First-principles data

[LAK on r2SCAN geometries] heavily As-doped 4H-SiC (P6_3mc) with 6.25% substitution on the Si sublattice (3.0×10²¹ cm⁻³), ordered neutral k-site dopants, 4 C neighbors, undoped-host lattice (r2SCAN), site sym. 3m, w/o SOC (remark: the same calculation in HSE06 missed its lab check; another form is close in energy, and other methods may prefer it; the Fermi level is uncertain): Fermi level relative to the valence band maximum = 3.301 eV
[LAK on r2SCAN geometries] R3m-phase InGaZnO4 doped on the Zn site at W/(W + Zn) = 11.1 at.% (1.4×10²¹ W atoms/cm³), crystalline, Ga and Zn in distinct layers, ordered neutral dopants, lattice constants fixed at pristine r2SCAN values, dopant site symmetry m, SOC neglected (remark: the same calculation in HSE06 missed its lab check): Fermi level relative to the valence band maximum = 3.932 eV, increase in the optical gap ΔE_g,opt = 1.954 eV, electron Drude effective mass = 0.627 m0, bare plasma energy = 2.45 eV
[LAK on r2SCAN geometries] R3m InGaZnO4 with Ti substituted for 4% of the Ga atoms (4.9×10²⁰ cm⁻³), layered Ga/Zn ordering, periodically repeated neutral impurities, r2SCAN lattice of the pure host crystal, spin-orbit coupling not included (remark: the same calculation in HSE06 missed its lab check): Fermi level relative to the valence band maximum = 2.773 eV, increase in the optical gap ΔE_g,opt = 0.797 eV, electron Drude effective mass = 0.366 m0, bare plasma energy = 1.36 eV
[HSE06 on r2SCAN geometries] Nb-substituted β-Ga2O3 (C2/m, Nb on Ga sites, Nb/(Nb+Ga) = 4.17 at.%, 1.6×10²¹ cm⁻³), r2SCAN cell dimensions of the dopant-free crystal, periodic neutral dopants on 6-coordinate sites with O ligands, local point group m, spin-orbit effects excluded (remark: this method missed its lab check; dopant states pin the Fermi level, so the carrier count is an estimate): Fermi level relative to the valence band maximum = 4.509 eV, increase in the optical gap ΔE_g,opt = 0.360 eV
[r2SCAN meta-GGA] InGaZnO4 (R3m) with Si on 6.25% of the In sites (7.7×10²⁰ cm⁻³), crystal with Ga and Zn in separate layers, periodic array of neutral dopants, at the undoped r2SCAN lattice, no spin-orbit coupling (remark: the same calculation in HSE06 missed its lab check): Fermi level relative to the valence band maximum = 2.662 eV, increase in the optical gap ΔE_g,opt = 0.922 eV, electron Drude effective mass = 0.396 m0, bare plasma energy = 1.63 eV
[HSE06 on r2SCAN geometries] tungsten-doped SnO2 (space group P42/mnm) with 4.17% of the tin substituted (1.1×10²¹ dopant atoms/cm³), periodic dopants in the neutral charge state, lattice vectors of the r2SCAN-relaxed undoped host, spin-orbit effects omitted (remark: this method missed its lab check; dopant states pin the Fermi level, so the carrier count is an estimate): Fermi level relative to the valence band maximum = 3.933 eV, increase in the optical gap ΔE_g,opt = 1.262 eV, electron Drude effective mass = 0.360 m0, bare plasma energy = 1.74 eV
[HSE06 on r2SCAN geometries] SiGe:Sb (F-43m, N_Sb = 8.7×10²⁰ cm⁻³, 3.7% of Si sites), periodically doped ordered alloy, neutral impurities, r2SCAN cell parameters from before doping, excluding SOC (remark: this method missed its lab check): Fermi level relative to the valence band maximum = 1.328 eV, electron Drude effective mass = 0.364 m0, bare plasma energy = 1.81 eV
[HSE06 on r2SCAN geometries] GaN:Ge (P63mc, [Ge] = 2.7×10²¹ cm⁻³, 6.25% of Ga sites), periodic dopants in the neutral charge state, lattice vectors of the r2SCAN-relaxed undoped host, spin-orbit effects omitted (remark: this method missed its lab check; the Fermi level is uncertain): Fermi level relative to the valence band maximum = 4.774 eV, increase in the optical gap ΔE_g,opt = 1.913 eV
[LAK on r2SCAN geometries] R3m InGaZnO4 with Al substituted for 6.25% of the Zn atoms (7.7×10²⁰ cm⁻³), layered Ga/Zn ordering, periodically repeated neutral impurities, r2SCAN lattice of the pure host crystal, spin-orbit coupling not included (remark: the same calculation in HSE06 missed its lab check): Fermi level relative to the valence band maximum = 2.982 eV, increase in the optical gap ΔE_g,opt = 1.012 eV, electron Drude effective mass = 0.396 m0, bare plasma energy = 1.63 eV
[TASK on r2SCAN geometries] heavily P-doped 4H-SiC (P6_3mc) with 2.78% substitution on the Si sublattice (1.3×10²¹ cm⁻³), ordered neutral k-site dopants, 4 C neighbors, undoped-host lattice (r2SCAN), site sym. 3m, w/o SOC (remark: the same calculation in HSE06 missed its lab check; another form is close in energy, and other methods may prefer it; the Fermi level is uncertain): Fermi level relative to the valence band maximum = 3.327 eV
[TASK on r2SCAN geometries] S-substituted InAs (F-43m, As-site dopant fraction 6.25%, dopant concentration 1.1×10²¹ cm⁻³), periodically arranged neutral impurities, cell dimensions from r2SCAN+rVV10 for the undoped crystal, no spin-orbit interaction (remark: the same calculation in HSE06 missed its lab check; the sampled k-points may miss some valleys): Fermi level relative to the valence band maximum = 1.973 eV, increase in the optical gap ΔE_g,opt = 1.456 eV, electron Drude effective mass = 0.274 m0, bare plasma energy = 2.37 eV
[HSE06 on r2SCAN geometries] R3m-phase InGaZnO4 doped on the In site at Ta/(Ta + In) = 25 at.% (3.1×10²¹ Ta atoms/cm³), layered Ga/Zn ordering, periodically repeated neutral impurities, r2SCAN lattice of the pure host crystal, spin-orbit coupling not included (remark: this method missed its lab check; the Fermi level is uncertain): Fermi level relative to the valence band maximum = 4.724 eV, increase in the optical gap ΔE_g,opt = 1.734 eV